With DD-PBE0 on HSE06 geometries, we obtain for Be on Al's site next to C on N's site in wurtzite AlN (P63mc) (charge +1, spin 1/2, about Cs symmetry, nucleus: Al with 3 N at 1.85 to 1.91 Å and 1 C at 2.23 Å, 2.23 Å from the atom with the most spin, mean of 2 alike) (remark: this charge is never the stable one; the isotropic part lacks core polarization) a ²⁷Al isotropic hyperfine coupling constant of 55.9 MHz and a ²⁷Al anisotropic hyperfine constant b (A∥ = a + 2b) of 10.3 MHz.

With HSE, we obtain for a Cl–Cl defect pair (Cl_O–Cl_O) in corundum (Al2O3) (charge +1, spin 1/2, about C1 symmetry, nucleus: Al with 3 O at 1.78 to 1.80 Å, part of the defect and with the most spin) (remark: this charge is never the stable one; the isotropic part lacks core polarization) a ²⁷Al isotropic hyperfine coupling constant of 1107 MHz and a ²⁷Al anisotropic hyperfine constant b (A∥ = a + 2b) of 39.7 MHz.

Calculations on a Li–Al defect pair (Li_Zn–Al_Zn) in InGaZnO4 (P2/m) (Ga and Zn ordered in rows, charge +1, spin 1/2, about C1 symmetry, nucleus: Al with 5 O at 1.80 to 2.09 Å, part of the defect, 4.14 Å from the atom with the most spin) with HSE (remark: the isotropic part lacks core polarization) yield a ²⁷Al isotropic hyperfine coupling constant of -0.56 MHz and a ²⁷Al anisotropic hyperfine constant b (A∥ = a + 2b) of 0.25 MHz.

With DD-PBE0 on HSE06 geometries, we obtain for an Y–Al defect pair (Y_Zr–Al_Zr) in HfZrO4 (Pc) (polar orthorhombic phase, Hf and Zr in alternate (001) planes, charge -1, spin 1/2, about C1 symmetry, nucleus: Al with 6 O at 1.91 to 2.01 Å, part of the defect, 1.91 Å from the atom with the most spin) (remark: this charge is never the stable one; the isotropic part lacks core polarization) a ²⁷Al isotropic hyperfine coupling constant of -28.4 MHz and a ²⁷Al anisotropic hyperfine constant b (A∥ = a + 2b) of 0.95 MHz.

With r2SCAN on HSE06 geometries, we obtain for a F–Al defect pair (F_O–Al_Si) in HfSiO4 (I4_1/amd) (charge +1, spin 1/2, about C1 symmetry, nucleus: Al with 3 O at 1.68 to 1.79 Å and 1 F at 1.73 Å, part of the defect, 1.79 Å from the atom with the most spin) (remark: the isotropic part lacks core polarization) a ²⁷Al isotropic hyperfine coupling constant of -22.5 MHz and a ²⁷Al anisotropic hyperfine constant b (A∥ = a + 2b) of 1.04 MHz.